We ran r²SCAN on BeSrLi5N3 (space group C2/m) and found that its formation energy is -0.57 eV per atom.